Formula; Symmetry; Case; Functional; Remark; Result
monoclinic NiCoB₂ (nickel cobalt boride); P2₁/m; (001) surface, 16.0 Å film; DFT-PBEsol; -; density of states within about 0.2 eV of the Fermi level 0.484 states/eV per atom
tetragonal LaRu₂P₂ (lanthanum ruthenium phosphide); I4/mmm; -; DFT-PBE; -; density of states within about 0.2 eV of the Fermi level 0.537 states/eV per atom
orthorhombic AuGa intermetallic; Pnma; (001) surface, 12.6 Å film; PBEsol+D3; doubtful; density of states within about 0.2 eV of the Fermi level 0.323 states/eV per atom
orthorhombic titanium(III) oxychloride; Pmmn; two-dimensional (2D) nanosheet, 1 layer; PBE+D3(BJ); -; density of states within about 0.2 eV of the Fermi level 0.533 states/eV per atom
monoclinic SnNbVS₆ (tin niobium vanadium sulfide); Cm; -; PBE+D3(BJ); -; "density of states within about 0.2 eV of the Fermi level 0.423 states/eV per atom; spin polarisation near the Fermi level 16.71 %; largest spin moment on one atom 0.732 μB"
CuNiTe2; -; (10-10) film, about 7 Å thick, with S for the outermost Te; PW91; -; density of states within about 0.2 eV of the Fermi level 0.747 states/eV per atom
orthorhombic TiMo intermetallic; Cmmm; (010) surface, 9.2 Å film; DFT-PBEsol; -; density of states within about 0.2 eV of the Fermi level 1.031 states/eV per atom
B27-titanium monoboride(001) slab; -; 9.1 Å film; DFT-PBEsol; -; density of states within about 0.2 eV of the Fermi level 0.726 states/eV per atom
titania; -; (100)-oriented slab, about 9 Å thick, with Te for the outermost O; DFT-PBEsol; -; density of states within about 0.2 eV of the Fermi level 0.427 states/eV per atom
monoclinic PdNi₅Al₆ intermetallic; C2/m; (001) surface, 18.4 Å film; DFT-PBEsol; -; density of states within about 0.2 eV of the Fermi level 0.446 states/eV per atom
L12 PtAu₃(111) slab; Pm3̄m; 4.7 Å film; DFT-PBE; doubtful: the k-mesh, or the interpolation on it, may be too coarse; density of states within about 0.2 eV of the Fermi level 0.547 states/eV per atom
trigonal Nb₂Mn intermetallic; P3̄m1; (0001) surface, 5.7 Å film; DFT-PBE; doubtful; density of states within about 0.2 eV of the Fermi level 1.111 states/eV per atom
alpha-hafnium(101̄0) slab; -; 5.5 Å film; DFT (r2SCAN); -; density of states within about 0.2 eV of the Fermi level 1.514 states/eV per atom
W2Mo; Fmmm; (001) surface, 20.0 Å film; DFT (r2SCAN); -; density of states within about 0.2 eV of the Fermi level 0.544 states/eV per atom
rutile vanadium dioxide(100) slab; -; 6.8 Å film; DFT (r2SCAN); -; "density of states within about 0.2 eV of the Fermi level 0.347 states/eV per atom; spin polarisation near the Fermi level 100 %; largest spin moment on one atom 1.222 μB"
orthorhombic ordered PdGe₀.₅Si₀.₅(100) slab; Pmn2₁; 5.2 Å film; DFT-PBEsol; -; density of states within about 0.2 eV of the Fermi level 0.365 states/eV per atom